First-principles data

Crystal	System	Functional	Remark	Log10 of the net rate per site in s⁻¹, ignoring competing reactions (250 °C)	Log10 of the net rate per site in s⁻¹, ignoring competing reactions (400 °C)	Log10 of the net rate per site in s⁻¹, ignoring competing reactions (550 °C)
amorphous Si3N4 with 4.3 NH2 and 4.3 NH per nm²	reaction N-H* + MoCl5 → N-MoCl4* + HCl at a full inhibitor layer of acetic acid (bound by AcOH + NH2* → C2H3O2* + NH3; 4.3 per nm²), less one molecule per cell,, 1.16 nm² cell, gas at 10 Pa	transition-state theory on optB88-vdW//r2SCAN+rVV10	not checked against measurements; a higher saddle may lie on the way; from a constrained structure, not a true saddle; its edge-sharing tetrahedra may be unusually reactive; one patch of a glass that a learned potential made; the by-product is still bonded; the slab has a lower form; with estimated vibrations	4.1	3.9	3.1